Computed values

GaP (F-43m), interstitial H at the Ga core of the 30° Shockley partial, Burgers vector 1/6⟨112⟩, line along ⟨110⟩, glide plane (111), core structure: glide set, with its core atoms paired along the line, one defect per 15.4 Å of line / r2SCAN meta-GGA / nearest-neighbour distance of H in the bulk, charge state +1: 1.42 Å / net charge on the hydrogen atom from Löwdin population analysis, for the bulk defect with total charge +1: -0.02 e